First-principles data

Within DD-r2SCAN, Si on Hf's site in monoclinic HfO2 in P21/c (net spin 0 μB at charge 0 and 1 μB at charge -1, in a metastable form at charge 0) (remark: from an extrapolated curve; such values missed their lab check) is found to have a Franck–Condon shift dFC in charge state -1, from the geometry of charge state 0 of 2.92 eV. Within RPBE on r2SCAN+rVV10 geometries, single Bi atom on freestanding pristine monolayer 1T-ZrS2 (remark: not checked against measurements; may not be converged) is found to have a trans-sheet penetration energy barrier measured from the as-landed position of 3.09 eV. A surface Al atom (bonded to 9 Al, and to Mo of the adsorbate; level with the adsorbate-free surface's top heavy atom) beside the adsorbed product of the step MoOCl4 → MoOCl3* + Cl* on bare Al(111) slab (coverage = 0.91/nm2) was studied in r2SCAN on r2SCAN+rVV10 geometries (remark: the product may have lower forms), where its Q_Bader of Al (ground state) equals 0.48 e and its atoms-in-molecules (AIM) charge on Al with the core vacancy present and its charge counted equals -1.25 e. The Ni vacancy in Al3Ni2 in P-3m1 was studied in r2SCAN meta-GGA, where its ΔV_rel, 180-site supercell equals -1.9 Å3 and its minimum distance between the vacant lattice site and Al equals 2.34 Å. the gas-phase dissociative electron attachment e⁻ + GeMe(OMe)3 → Ge(OMe)3 + CH3⁻ was studied in PBE0-D3(BJ)//ωB97X-D3(BJ) (remark: not checked against measurements), where its thermodynamic threshold energy at 0 K equals 3.40 eV. Within HSE06 on r2SCAN geometries, a Ga atom (bonded to 4 O; 3.91 Å from the defect) (the lower in coupling of 2 such) at an O vacancy (charge 0; the missing O was bonded to 2 Ga and 1 Zn; nearest metals Ga at 1.6 Å, Ga at 1.6 Å, Zn at 2.0 Å, Zn at 3.8 Å and In at 3.8 Å) in InGaZnO4 (amorphous) (remark: such values missed their lab check; a learned potential made the glass) is found to have a ⁷¹Ga QCC (C_Q) of -8.7 MHz. the reaction Ti(N(CH3)2)2(NH)* + H* → Ti(N(CH3)2)(NH)* + HN(CH3)2* on N/Ti-terminated TiN(100) was studied in harmonic transition-state theory on RPBE//rev-vdW-DF2 (remark: the saddle is only one stage's, and another may be higher; DFT didn't follow the whole path), where its log₁₀(k1/s⁻¹), forward step, per site with θ = 1 for each adsorbed reactant, T = 200 °C equals -0.2, its log₁₀(k1/s⁻¹), forward step, per site with θ = 1 for each adsorbed reactant, T = 300 °C equals 2.3, its log₁₀(k1/s⁻¹), forward step, per site with θ = 1 for each adsorbed reactant, T = 400 °C equals 4.0 and its log10 kb (s⁻¹ per site, unit coverages) at 300 °C equals 7.9. the gas-phase abstraction AlH(CH3)2 + OH → Al(CH3)2 + H2O was studied in CCSD(T)//ωB97X-D3(BJ), where its ΔHr(T = 298 K) equals -136.9 kJ mol⁻¹. Within harmonic transition-state theory on rev-vdW-DF2, AlH(CH3)2Cl* → AlH(CH3)2* + Cl* on the Al-terminated θ-CuAl2(001) surface (remark: this method missed its lab check on barriers; an adsorbate has partly split) is found to have a decadic logarithm of the forward rate coefficient in s⁻¹ at 200 °C of 10.1, a decadic logarithm of the forward rate coefficient in s⁻¹ at 300 °C of 10.5 and a decadic logarithm of the forward rate coefficient in s⁻¹ at 400 °C of 10.8. Within r2SCAN-D4//ωB97X-D3(BJ), the gas-phase dissociative ionization e⁻ + HfCl4(NH3) → HfCl4⁺ + NH3 + 2 e⁻ (remark: not checked against measurements) is found to have a thermodynamic threshold energy at 0 K of 12.14 eV. Within B2GP-PLYP-D3(BJ)//ωB97X-D3(BJ), the gas-phase dissociative ionization e⁻ + BH3(OMe2) → BH2(OMe2)⁺ + H + 2 e⁻ (remark: not checked against measurements) is found to have a thermodynamic threshold energy at 0 K of 9.16 eV. Within HSE06 (partly with r2SCAN force constants) + T-matrix and Boltzmann transport, Cd replacing Si in zinc blende silicon carbide (charge -2, defect conc. 1E20 cm-3, w/o free-carrier scattering) (remark: the same calculation in r2SCAN missed its lab check on dopants that give free carriers; the defect's scattering is probably a little low; from a small supercell, whose images affect the defect strongly) is found to have a mean phonon scattering rate at 2 THz due solely to defect-induced IFC changes of 0.060 ns⁻¹, a mean phonon scattering rate at 3 THz due solely to defect-induced IFC changes of 0.31 ns⁻¹, a mean phonon scattering rate at 4 THz due solely to defect-induced IFC changes of 1.3 ns⁻¹, a mean phonon scattering rate at 6 THz due solely to defect-induced IFC changes of 24 ns⁻¹, a mean phonon scattering rate at 8 THz due solely to defect-induced IFC changes of 140 ns⁻¹ and a mean phonon scattering rate at 12 THz due solely to defect-induced IFC changes of 72 ns⁻¹. MoO2Br2* dissociation to MoO2Br* + Br* on NH/Mo(110) with 10.7 NH species/nm² (surface cell area 1.12 nm²) was studied in harmonic transition-state theory on rev-vdW-DF2 (remark: this method missed its lab check on clean surfaces' barriers; the barrier may be far too high, as the path may not begin at the reactant's lowest pose; the saddle has no imaginary mode on a rigid slab; the layer rearranges into a higher form than its reference, and a lower one may exist; may be too fast, as any rise to the separated fragments isn't counted), where its log10(sr) at 300 °C, with sr the reactive sticking coefficient without blocking by the layer equals 0.0. Within r2SCAN ΔSCF on r2SCAN+rVV10 geometries, a surface Ga atom (bonded to O and 3 N; 1.7 Å below the surface's top heavy atom; one of 6 alike) of OH/H-terminated GaN(10-10) (one OH on each top-layer Ga, one H on each top-layer N) (remark: its lab check passed, but had no case like this) is found to have a gallium 2p3/2 core-electron binding energy shift (ΔCEBE) from the same level in the substrate of 0.11 eV, an initial-state Ga 2p3/2 chemical shift referenced to the substrate signal of -0.29 eV and a final-state (screening) contribution to the Ga 2p3/2 binding energy shift from the substrate line of 0.40 eV. Within ωB97M-V/SMD//B3LYP-D4, the aqueous cleavage of the Sn-O bond of Sn(OH)3-OSn(OH)2CH3 (a cluster model of a tin-oxo resist) by F⁻ (with 3 extra explicit water molecules and 1 M etchant, route where the new group first attaches to the metal) (remark: this method missed its lab check; includes the metal's uptake of water; the metal may hold too few waters; forms with a further bridge, which can be much lower, were left out) is found to have a reactant complex (RC) electronic energy relative to infinitely separated reactants of -115.3 kJ mol⁻¹, an electronic energy change from the isolated reactants to the first TS (tin–fluorine bond formation and hydrogen transfer) of -86.1 kJ mol⁻¹, an electronic energy ΔE of the intact-bond intermediate with a new non-aqua ligand on the metal, measured from the isolated reactants of -160.7 kJ mol⁻¹, an electronic energy of the second transition state (Sn–O bond breaking) with respect to the isolated reactants of -112.4 kJ mol⁻¹ and a product complex (PC) electronic energy relative to infinitely separated reactants of -124.4 kJ mol⁻¹. a free-standing (111) film of 5 cation layers cut from monoclinic (P21/c) ZrO2 (at +3% biaxial strain, bare) was studied in r2SCAN+rVV10 (remark: not checked against measurements), where its effective coordination number (ECoN) of cation layer 1, counted from the surface (average of the two surfaces) equals 5.2, its effective coordination number (ECoN) of cation layer 2, counted from the surface (average of the two surfaces) equals 6.6 and its effective coordination number (ECoN) of cation layer 3, counted from the surface (average of the two surfaces) equals 6.6. Within r2SCAN meta-GGA, the W vacancy in W5Si3 (pentatungsten trisilicide) in I4/mcm (remark: not checked against measurements) is found to have a saddle-point volume minus initial-state volume for a basal-plane jump of 10.7 Å3, an effective attempt frequency from the Vineyard formula, within the basal plane of 3.3 THz and an unstable-mode frequency (magnitude) at the saddle point for a jump in the ab plane of 1.2 THz. Y-doped m-HfO2 (P21/c), 6.25 cat% Y, with 1.56% compensating O vacancies (epitaxially strained to the (001) plane of the polar phase at +3% biaxial strain, in its own lowest-energy orientation, single Hf30Y2O63 SQS) was studied in r2SCAN meta-GGA (remark: not checked against measurements), where its minimum pseudocubic lattice parameter equals 5.109 Å, its intermediate pseudocubic lattice constant equals 5.197 Å and its largest of the three pseudocubic cell lengths equals 5.419 Å. An O atom (bonded to 1 In, 1 Ga and 1 Zn; 3.33 Å from the defect) at interstitial H (charge +1; as a hydroxyl; nearest metals Ga at 2.4 Å, Zn at 2.6 Å, Zn at 2.7 Å, Zn at 2.8 Å and Ga at 3.2 Å) in a-InGaZnO (In:Ga:Zn = 1:3:6) was studied in LAK on r2SCAN geometries (remark: such values missed their lab check; a learned potential made the glass), where its C_Q(¹⁷O) equals 3.22 MHz. Within HSE06-D3(BJ)//r2SCAN+rVV10, the etch step HBr(g) → Br (on 1 Al) + H (on 1 O) (HBr splitting its H-Br bond, starting over Al and O) on bare amorphous Al2O3 (1.11 nm² cell) (remark: one patch of a glass that a learned potential made) is found to have a computed thin-slab bandgap (before the etch step, surface states included) of 5.36 eV, a position of the slab's highest filled level prior to reaction, with the vacuum level set to zero of -8.05 eV, a vacuum-referenced lowest unoccupied eigenvalue of the slab prior to the step of -2.69 eV and a computed thin-slab energy gap with the products still on the surface, taking surface states into account of 4.84 eV. diffusion of the Sc self-interstitial along the coincidence interface of Al3Sc(111) with Si-terminated 3C-SiC(111) (4:13 heterointerface supercell, azimuthal angle 13.9°, misfit strain of 4.1% and 4.1% accommodated in SiC) was studied in RPBE (remark: the same calculation in r2SCAN missed its lab check; an idealized interface; the defect's lowest form includes an antisite, and might come apart; a path might leave an antisite behind; may depend on the cell's width), where its Em along [10-1] equals 1.76 eV, its Em along [-12-1] equals 1.76 eV, its lowest activation energy for migration along the boundary minus that in the bulk equals 0.98 eV and its migration barrier in the easiest direction minus the bulk's, plus the segregation energy equals -1.18 eV. MoAl5 in R-3c was studied in GGA-PBEsol (remark: not checked against measurements), where its total EPC strength λ equals 0.301, its λtr (∥ a) equals 0.298, its transport electron-phonon coupling strength λtr for current along c equals 0.337 and its logarithmic average phonon frequency ω_log equals 26.8 meV. Within r2SCAN+rVV10, (N_Se–V_Se) pair, both in one Se plane, in free-standing trigonal-prismatic (2H) monolayer WSe2 is found to have a favored charge state with the Fermi energy at the gap centre of -1 e. Within DLPNO-CCSD(T)/CBS//B3LYP-D4 plus ωB97M-V/SMD solvation, Si-Si bond oxidation by H2O2 in water (silicon cluster model SiH2(OH)-SiH2OH) (multistep oxidation in 1 M etchant with 3 extra explicit solvent waters) (remark: this method missed its lab check; in ωB97M-V/SMD it lies below a neighboring minimum, so is no barrier from that side) is found to have a ΔG(separated reactants → TS1) for Si-O formation with 3 H transfers at 25 °C of 96.8 kJ mol⁻¹ and a Gibbs energy ΔG at 25 °C of transition state 2 (2 hydrogen transfers) referenced to infinitely separated reactants of 96.9 kJ mol⁻¹. the reaction of HF(aq) with the low-k SiOCH model cluster Si(CH3)2(OH)-OH that cleaves the Si–O bond (1 M etchant, 3 more waters treated explicitly, associative channel) was studied in ωB97M-V/C-PCM//B3LYP-D4 (remark: this method missed its lab check; the change with temperature is unreliable), where its base-10 logarithm of the per-bond Eyring rate in s⁻¹ at 80 °C and an etchant concentration of 1 mol L⁻¹ equals -3.0. AlH2Cl(a) → AlH2(a) + Cl(a) on Al3Sc(111)-Al/Sc was studied in harmonic transition-state theory on r2SCAN+rVV10//rev-vdW-DF2 (remark: the same calculation in rev-vdW-DF2 missed its lab check on barriers; the saddle has no imaginary mode on a rigid slab), where its decadic logarithm of the forward rate coefficient in s⁻¹ at 200 °C equals 11.3, its decadic logarithm of the forward rate coefficient in s⁻¹ at 300 °C equals 11.6, its decadic logarithm of the forward rate coefficient in s⁻¹ at 400 °C equals 11.7, its log10 kb (s⁻¹ per site, unit coverages) at 300 °C equals 8.9 and its log10 of the reactive sticking coefficient at 300 °C equals 0.0. Within transition-state theory on optB88-vdW//r2SCAN+rVV10, the reaction [C8H11O2Si]* + Mo(CO)6 → [C8H11O2Si]Mo(CO)5* + CO at a full inhibitor layer of trimethoxy(phenyl)silane (bound by SiPh(OMe)3 + H* → SiC8H11O2* + CH4O; 2.1 per nm²), less one molecule per cell, on OH-terminated amorphous SiO2 (4.1 OH nm⁻²) (A = 1.45 nm², P = 10 Pa) (remark: not checked against measurements; one patch of a glass that a learned potential made; the reference layer relaxed to a lower form; the slab has a lower form; with estimated vibrations) is found to have a lg(r_net / s⁻¹) per site, competing pathways excluded, T = 150 °C of -9.6, a lg(r_net / s⁻¹) per site, competing pathways excluded, T = 250 °C of -7.8 and a lg(r_net / s⁻¹) per site, competing pathways excluded, T = 350 °C of -6.6. gaseous Mn(allyl) (name: (allyl)manganese) was studied in r2SCAN-D4//ωB97X-D3(BJ) (remark: not checked against measurements), where its vertical ionization energy equals 7.07 eV, its AIE equals 6.79 eV, its EA_v equals 0.44 eV, its EA_adiab equals 0.40 eV and its first VDE of the corresponding monoanion equals 0.82 eV. Si in place of one Pt atom 4.6 Å below the Pt(111) surface was studied in rev-vdW-DF2, where its height h of Si above the top atoms of the bare surface equals -4.49 Å, its Si off-centering distance equals 0.09 Å, its shortest Si–Pt distance equals 2.63 Å, its atoms-in-molecules (AIM) charge of silicon equals 1.04 e and its Δr_max (host atoms) equals 0.10 Å. BiPd in P63/mmc (r2SCAN-optimized geometry) was studied in LAK + Boltzmann transport with a constant relaxation time (remark: the same calculation in r2SCAN missed its lab check on Hall coefficients for a constant mean free path), where its ordinary Hall coefficient for B ∥ a and ωcτ ≪ 1 at 295 K (RH < 0 for electrons) equals -0.898 ×10⁻¹⁰ m³/C, its low-field ordinary Hall coeff. (295 K, B ∥ c, n-type negative) equals -1.62 ×10⁻¹⁰ m³/C and its orientationally averaged weak-field ordinary Hall coefficient at 295 K equals -1.14 ×10⁻¹⁰ m³/C. Within HSE06 hybrid DFT, Ga4NiY in Cmcm (DFT-r2SCAN optimised structure, a0 < c0 < b0) is found to have a Sharvin conductance per unit area through the (111) plane of 0.512 ×10¹⁵ S/m². adsorbed CH3Cl on the Al-terminated γ-TiAl(110) surface was studied in detailed balance with unit sticking on r2SCAN+rVV10//rev-vdW-DF2 (remark: the same calculation in rev-vdW-DF2 missed its lab check on binding energies; the slab's lower magnetic state isn't used), where its log10 of the desorption rate constant in s⁻¹ at 200 °C equals 11.2, its log10 of the desorption rate constant in s⁻¹ at 300 °C equals 11.7 and its log10 of the desorption rate constant in s⁻¹ at 400 °C equals 12.0.